## amorphous Si–B–C–H (62 at.% Si, 18 at.% B, 5 at.% C and 15 at.% H, ρ = 2.402 g/cm³)
r²SCAN+rVV10 results
remark: a learned potential made the glass
harmonic heat capacity at 500 K: 1.01 kJ/(kg K)
harmonic heat capacity at 600 K: 1.06 kJ/(kg K)

## amorphous Ta₀.₅₉Al₀.₁₈Zr₀.₁₈Si₀.₀₅O₂.₂₀₅
r²SCAN+rVV10 results
remark: a learned potential made the glass
harmonic heat capacity at 100 K: 0.142 kJ/(kg K)
harmonic heat capacity at 150 K: 0.214 kJ/(kg K)
harmonic heat capacity at 200 K: 0.271 kJ/(kg K)
harmonic heat capacity at 250 K: 0.315 kJ/(kg K)
harmonic heat capacity at 300 K: 0.349 kJ/(kg K)
harmonic heat capacity at 400 K: 0.394 kJ/(kg K)

## amorphous Si₀.₅₂N₀.₂₅C₀.₂₃ (ρ = 2.590 g/cm³)
r²SCAN+rVV10 results
remark: a learned potential made the glass
harmonic heat capacity at 100 K: 0.187 kJ/(kg K)
harmonic heat capacity at 150 K: 0.357 kJ/(kg K)
harmonic heat capacity at 200 K: 0.511 kJ/(kg K)
harmonic heat capacity at 250 K: 0.640 kJ/(kg K)
harmonic heat capacity at 300 K: 0.744 kJ/(kg K)
harmonic heat capacity at 400 K: 0.889 kJ/(kg K)

## Ni₅₈Si₇Zr₃₅ glass
r2SCAN results
remark: a learned potential made the glass
harmonic heat capacity at 100 K: 0.226 kJ/(kg K)
harmonic heat capacity at 150 K: 0.287 kJ/(kg K)
harmonic heat capacity at 200 K: 0.317 kJ/(kg K)
harmonic heat capacity at 250 K: 0.333 kJ/(kg K)
harmonic heat capacity at 300 K: 0.343 kJ/(kg K)
harmonic heat capacity at 400 K: 0.353 kJ/(kg K)

## amorphous As₄₉Ge₁₉S₃₂
r²SCAN+rVV10 results
remark: a learned potential made the glass
harmonic heat capacity at 100 K: 0.242 kJ/(kg K)
harmonic heat capacity at 150 K: 0.308 kJ/(kg K)
harmonic heat capacity at 200 K: 0.344 kJ/(kg K)
harmonic heat capacity at 250 K: 0.365 kJ/(kg K)
harmonic heat capacity at 300 K: 0.377 kJ/(kg K)
harmonic heat capacity at 400 K: 0.391 kJ/(kg K)

## amorphous As15S85
r²SCAN+rVV10 results
remark: a learned potential made the glass
harmonic heat capacity at 500 K: 0.618 kJ/(kg K)
harmonic heat capacity at 600 K: 0.627 kJ/(kg K)

## amorphous Hf75Ti25 oxide
r²SCAN+rVV10 results
remark: a learned potential made the glass
harmonic heat capacity at 500 K: 0.374 kJ/(kg K)
harmonic heat capacity at 600 K: 0.387 kJ/(kg K)

## amorphous Hf₀.₅₅Si₀.₃₆Ta₀.₀₉O₂.₀₄₅
r²SCAN+rVV10 results
remark: a learned potential made the glass
harmonic heat capacity at 500 K: 0.411 kJ/(kg K)
harmonic heat capacity at 600 K: 0.429 kJ/(kg K)